DFT results

WC-type HfS, Br(S), 1 in every 18 substituted
functional: HSE06
remark: doubtful: it includes the strain energy of another functional's geometry
energy of substitution: 3.44 eV

CdZnSi2As4 (space group I-4), Tl substituting for Cd, 1 in 5
functional: optB88-vdW
calculated max. energy gap near EF: 0.640 eV
calculated ε(lowest unoccupied) − ε(highest occupied): 0.000 eV